Simulation summary

Compound & Case & Theory & Remark & Energy relative to 0.25 perovskite BaZrO3 + 0.75 perovskite CaZrO3 [meV per formula unit] \\
\hline
perovskite (BaZrO3)_8 containing 6 substitutional Ca at Ba positions & one quasi-random cell, stress-free & LDA & not checked against measurements; the perovskite cell's tilts and polarity may come from its cation order & 129.6 \\